Ga-doped BaZrO3 perovskite with 1 Ga on Zr sites and 1 interstitial hydrogen per 8 f.u., most stable of the arrangements considered, mechanically free, symmetry Pm, pseudocubic a, b, c from shortest to longest / r²SCAN+rVV10 (remark: not checked against measurements; its symmetry isn't settled; includes local shifts around the defects) / mean Zr polar displacement along the a axis 0.006 Å / average polar shift of Zr in the b direction 0.000 Å / site-averaged Zr polar displacement δ_c 0.028 Å / formal-charge ionic polarization 0.8 μC cm⁻²
perovskite BaZrO3 with 2 Nd substituting for Ba and 1 Ba vacancy per 8 formula units, lowest-energy configuration found, zero stress, Pmm2, pseudocubic axes a ≤ b ≤ c / DFT-LDA (remark: not checked against measurements; includes local shifts around the defects) / mean Zr polar displacement along the a axis 0.074 Å / average polar shift of Zr in the b direction 0.000 Å / site-averaged Zr polar displacement δ_c 0.000 Å